gas-phase reaction Pb(NEt2)2 → Pb(NEt2) + NEt2 by a collision-limit estimate on r²SCAN-D4//PBE0-D3(BJ) (remark: not checked against measurements) → log10 of the upper-bound first-order rate constant (s⁻¹) in the high-pressure limit at 200 °C 1.9, log10 of the upper-bound first-order rate constant (s⁻¹) in the high-pressure limit at 300 °C 5.1, log10 of the upper-bound first-order rate constant (s⁻¹) in the high-pressure limit at 400 °C 7.4
Rh(hfac)(CO)2/(CH3)2NNH2 thermal ALD process for Rh on Rh(111), doses: 10 Pa for 2 s then 100 Pa for 10 s, with 5 s purges, hfac: hexafluoroacetylacetonate by a mean-field microkinetic model on r²SCAN+rVV10//rev-vdW-DF2 (worse than guessing on published processes) (remark: this model missed its lab check; the model has no sink for the precursor's carbon, so any that stays limits growth; the slab's lower magnetic state isn't used; self-limited growth, with solid C favoured) → net per-cycle Rh growth at 300 °C 0.87 atoms/nm², net per-cycle Rh growth at 400 °C 0.21 atoms/nm²
reaction Ge(O)H2(g) + e⁻ → GeH2(g) + O⁻(g) by CCSD(T)//ωB97X-D3(BJ) (remark: not checked against measurements) → thermodynamic threshold energy at 0 K 3.24 eV
aqueous [TiF2(H2O)4]⁺ ion, six-coordinate octahedral, total spin 1/2 by ωB97M-V/SMD//B3LYP-D4 with no outer waters → Wiberg index for the titanium–fluorine bond 0.67, lowest Ti–OH2 Wiberg bond index 0.29, largest Ti–water Wiberg bond order 0.34
Sn-doped InP (F-43m, 6.1×10²⁰ cm⁻³, 3.12% of In sites substituted), regular array of uncharged dopant atoms, r2SCAN+rVV10-optimized cell of the undoped host, spin-orbit effects omitted by r²SCAN (remark: the same calculation in HSE06 missed its lab check; the sampled k-points may miss some valleys) → m*_opt (electrons) 0.283 mₑ, bare plasma energy 1.73 eV
zinc-blende Ge0.5Si0.5, Li in an interstitial position, Δμi = 0 for all elements, relative to the elemental phases by HSE06 (remark: a lower state may be missing; not checked against measurements) → midgap formation energy 0.11 eV, energetically most favorable charge state, Fermi level halfway between VBM and CBM 1 e, ΔEf(q = +1) with the Fermi energy at the VBM -0.43 eV
(111) surface of silicon with every outermost atom terminated by a single hydrogen atom, etch step (*Si)3Si(NH2) + HF(g) → (*Si)2SiF(NH2) + *SiH (HF breaking the Si-Si back bond), 1.15 nm² supercell by HSE06-D3(BJ)//r²SCAN+rVV10 (remark: its k-points omit Γ, so the gap may be too wide) → theoretical thin-slab energy gap before the reaction step, taking surface states into account 1.85 eV, position of the slab's highest filled level prior to reaction, with the vacuum level set to zero -5.04 eV, lowest unoccupied level of the slab relative to the vacuum level before reaction -3.19 eV, theoretical electronic gap of the thin slab model at the TS geometry, counting surface states 1.84 eV, theoretical HOMO–LUMO gap of the thin slab with the reaction products adsorbed, including surface states 1.82 eV
N_O in amorphous In-Ga-Zn-O (In:Ga:Zn = 2:3:1), site-averaged by DD-PBE0 (remark: a learned potential made the glass; not checked against measurements, and a related check on crystals missed) → E_CBM - E(-/+) 1.46 eV, E(-/+) - E_VBM 2.19 eV
clean ruthenium (0001) surface, ordered monolayer of the thiol C8H18S (R-SH → RS* + ½ H2, R = octyl), Γ = 4.54 molecules nm⁻², 2/cell by rev-vdW-DF2 (remark: not checked against measurements) → average reaction energy per adsorbate (uncoated surface and gas as reference, negative = favourable) -2.74 eV, monolayer formation energy per unit area from the uncoated surface and the gas (negative if favourable) -12.4 eV/nm², WF of the uncoated surface 5.34 eV
the reaction NH3* + Cl* → NH2* + HCl* on Ni/Si-terminated NiSi(111) by rev-vdW-DF2 (remark: this method missed its lab check) → transition-state energy relative to the separately adsorbed reactants 1.44 eV
gas-phase dissociative electron attachment e⁻ + AlMe2(SMe) → AlMe(SMe)⁻ + CH3 by PBE0-D3(BJ)//ωB97X-D3(BJ) (remark: not checked against measurements) → thermodynamic threshold energy at 0 K 2.05 eV
β-Si3N4(0001) with 6.0 Si-H and 6.0 NH per nm², reaction Si-H* + SiMe3(NMe2) → Si-NMe2* + SiHMe3 (SiMe3(NMe2) = (dimethylamino)trimethylsilane), 1.50 nm² cell by ωB97M-V//r²SCAN+rVV10 (remark: r2SCAN+rVV10 missed its lab check on barriers) → activation energy from the adsorbed state 2.20 eV, ETS − E(separated reactants) 1.53 eV
P42/nmc-phase ZrO2 whose cation sites are 3.12% Mg and whose O sites are 1.56% vacant, the vacancies compensating the dopant, on a (111) polar-phase template at 0% epitaxial strain, in its own energetically favored orientation, one Zr31MgO63 quasirandom configuration by LDA (remark: not checked against measurements) → smallest of the three pseudocubic lattice parameters 5.034 Å, length of the middle pseudocubic axis 5.035 Å, long-axis lattice parameter of the pseudocubic cell 5.116 Å
SiHI(ads) → SiI(ads) + H(ads) on C54-TiSi2(131) (Si/Ti termination, a < b < c) by harmonic transition-state theory on optB88-vdW//rev-vdW-DF2 (remark: the same calculation in rev-vdW-DF2 missed its lab check on barriers) → log10 of the forward rate constant in s⁻¹ at 200 °C 7.1, log10 of the forward rate constant in s⁻¹ at 300 °C 8.3, log10 of the forward rate constant in s⁻¹ at 400 °C 9.1
coherently strained Ir on Ag(111) by rev-vdW-DF2 (remark: the same calculation in r2SCAN+rVV10 missed its lab check on wetting) → film growth energy per atom for ML 1 with unstrained bulk metal as the reference (negative sign = wetting) 1.43 eV, energy change per atom on transferring metal from its unstrained bulk to monolayer 2 0.16 eV, energy change per atom on transferring metal from its unstrained bulk to monolayer 3 0.15 eV, energy per unit area to cover the bare substrate with one monolayer taken from the bulk metal 3.14 J/m^2, first-layer binding energy per atom with respect to isolated gas-phase atoms (positive if bound) 6.28 eV, energy per atom to bury the first monolayer beneath the top substrate layer -0.43 eV
gas-phase reaction SiI3CH3 → CH3 + SiI3 by ωB97M-V//PBE0-D3(BJ) (remark: not checked against measurements) → ΔH_rxn at 298 K 360.9 kJ/mol
L12 Rh3Nb, relaxed using the r2SCAN functional by HSE06 → G/A (ballistic) across (001) 0.714 ×10¹⁵ S/m², G/A (ballistic) across (110) 0.692 ×10¹⁵ S/m², G/A (ballistic) across (111) 0.697 ×10¹⁵ S/m²
gas-phase dissociative electron attachment e⁻ + WCp2H2 → WCp2H⁻ + H by PBE0-D3(BJ)//ωB97X-D3(BJ) (remark: not checked against measurements) → thermodynamic threshold energy at 0 K 2.47 eV
CH3CH2C on the Si-terminated (10-12) surface of TaSi2 by rev-vdW-DF2 → d(C_ads–Si_surf), shortest 1.85 Å, d(C_ads–Ta_surf), shortest 2.27 Å, intramolecular C–C bond length of the adsorbed species 1.53 Å, max. C-H bond length (adsorbate) 1.11 Å
amorphous indium gallium zinc oxide with an atomic ratio of In:Ga:Zn = 3:2:1, In atom (neighbours O at 2.01, 2.14, 2.20 and 2.22 Å; H at 1.85 Å; nearest metal Ga at 2.86 Å; 1.85 Å from the defect) at an O vacancy holding one H (charge +1; as H on metal; the missing O was bonded to 3 In and 1 Ga; nearest metals In at 1.9 Å, In at 2.2 Å, In at 2.6 Å, Ga at 2.7 Å and In at 3.8 Å) by r²SCAN (remark: not checked against measurements; a learned potential made the glass; without the cell's charged background, about 0.2 eV higher per unit of positive charge; with the core hole its sign may differ) → initial-state In 1s core-level shift (CLS) from the mean In binding energy in the defect-free film 0.26 eV, initial-state ΔBE(In 1s) vs. the same atom without the defect 0.23 eV
removal of one neutral hydrogen atom from WHCl4⁺ in vacuum to leave WCl4⁺ by ωB97M-V//ωB97X-D3(BJ) (remark: not checked against measurements) → D(0 K) 1.76 eV
monoclinic HfO2 in P21/c, Te on O's site, on the O site with 3 Hf neighbours at a mean 2.08 Å, net spin 1 μB at charge +3 and 0 μB at charge +2, in a metastable form at charge +3 by DD-r²SCAN (remark: it has rearranged away from the named sites; one charge is never the lowest (negative U)) → total mass-weighted distortion ΔQ (+3/+2) 2.43 amu^½ Å, largest atomic displacement between the +3 and +2 charge states 0.25 Å
methylated a-SiO2 slab modeling SiOCH, bearing 2.8 Si-CH3 groups and 1.4 OH groups per nm², reaction O-H* + MoCl5 → O-MoCl4* + HCl at a full inhibitor layer of bis(dimethylamino)dimethylsilane (bound by SiMe2(NMe2)2 + H* → SiC4H12N* + C2H7N; 0.7 per nm²), 1.45 nm² surface unit cell by optB88-vdW//r²SCAN+rVV10 (remark: not checked against measurements; its electronic state is in doubt; one patch of a glass that a learned potential made; the slab may have a lower form) → ETS − E(separated reactants) 1.34 eV, increase in TS energy caused by the inhibitor, relative to the uninhibited surface, each at its best site 1.60 eV
gas-phase reaction TeH(NHtBu) → Te + tBuNH2 by transition-state theory on ωB97M(2)//PBE0-D3(BJ) (remark: not checked against measurements; the products need a change of spin) → log10 k∞ (s⁻¹) at 200 °C -2.8, log10 k∞ (s⁻¹) at 300 °C 0.0, log10 k∞ (s⁻¹) at 400 °C 2.0